Computed values

* V_O–2F complex near the interface of a-Al₂O₃ on a-InGaZnO₄, 0.7 Å into the amorphous InGaZnO4 from interface 2: r²SCAN (remark: one site in one model; a lower structure may be missing; not checked against measurements) binding energy relative to 2 separated F interstitials 6.3 Å deep in amorphous InGaZnO₄ (positive for binding), with the Fermi level at the a-InGaZnO₄ VBM 3.36 eV